ωB97M-V/SMD//B3LYP-D4 gives aqueous In(OH)F(H2O)-NHIn(OH)2(H2O) (before any attack on the bond shown by the dash) an In-N Wiberg bond order (bond to the leaving group) of 0.48, a partial charge on the central In from IAO population analysis of 1.67 e, a q_IAO(leaving N) of -1.01 e, a HOMO level of -10.740 eV and an E_LUMO (possibly a diffuse state) of -0.100 eV.